DFT results

Pd4Zn2GaSn (space group P4/mmm), neutral Pd-on-Zn antisite (14-fold site), 32-atom cell by optPBE-vdW (remark: doubtful: the average over energy may be far from the value at the Fermi level itself, and can even change the other way) -> mean density of states in a window of roughly ±0.4 eV centred on E_F 0.396 states/eV per atom